DFT results

Tl₂Mg₁₂Zn₁₂Te₁₃Se₁₃ [P1], (1-10) surface plane by DFT (r2SCAN) (remark: may be polar) → E_surf 0.48 J m⁻²
Li₂Nb₄O₁₁ [C2/c], (311) surface plane by DFT (r2SCAN) → E_surf 0.91 J m⁻²
HfW₇N₁₂ [P-31m], (11-22) surface plane by DFT (r2SCAN) → E_surf 2.20 J m⁻²
Th₄Ir₃ [I-43d], (211) surface plane by DFT (r2SCAN) → E_surf 1.21 J m⁻²
Hf₅Hg₃N₃ [P6₃mc], (0001) surface plane by DFT (r2SCAN) → E_surf 0.90 J m⁻²
La₂RuPtAl₂ [Pmc2₁], (001) surface plane by DFT (r2SCAN) → E_surf 1.17 J m⁻²
YHf₃N₅ [Cmcm], (132) surface plane by DFT-PBEsol → E_surf 1.84 J m⁻²
BaZr₄N₆ [P2/m], (001) surface plane by DFT (r2SCAN) (remark: may be polar) → E_surf 1.79 J m⁻²
LaTa₃O₉ [Pnma], (101) surface plane by DFT (r2SCAN) → E_surf 1.13 J m⁻²
Ta₂₉AsN₅₀ [Cm], (111) surface plane by DFT (r2SCAN) → E_surf 1.64 J m⁻²
BiAuTe [P213], (110) surface by DFT (r2SCAN) → E_surf 0.40 J m⁻²
NaTaPd₆ [P4/mmm], (001) surface plane by DFT (r2SCAN) → E_surf 1.09 J m⁻²